DFT results

orthorhombic Al-Cu compound AlCu in Pmmn | GGA-PBE | E$_f$: -0.16 eV/atom [measured: AlCu (C2/m): formation enthalpy -9.8 kcal/mol (298 K)]
W6Cr7 in R-3m | GGA-PBE | E$_f$: 0.06 eV/atom